DFT results

formula	case	method	CN_eff(H)	mean bond length around H [Å]
monoclinic (P21/c) HfO2 with La on 6.25% of the cation sites and H on 3.12% of the anion sites	stress-free, one quasi-random Hf30La2O62H2 cell	r²SCAN+rVV10	2.8	2.061